{"formula": "monoclinic RbH2PO4", "sg": "P21/m", "case": "electrons", "xc": "HSE06 with spin–orbit coupling", "peak relaxation-time-normalized power factor at 300 K [×10¹⁰ W/(m K² s)]": 2.9, "peak relaxation-time-normalized power factor at 600 K [×10¹⁰ W/(m K² s)]": 8.2, "peak relaxation-time-normalized power factor at 900 K [×10¹⁰ W/(m K² s)]": 15}
{"formula": "TmP", "sg": "Fm-3m", "case": "hole transport", "xc": "HSE06", "peak relaxation-time-normalized power factor at 300 K [×10¹⁰ W/(m K² s)]": 2.0, "peak relaxation-time-normalized power factor at 600 K [×10¹⁰ W/(m K² s)]": 6.5, "peak relaxation-time-normalized power factor at 900 K [×10¹⁰ W/(m K² s)]": 12}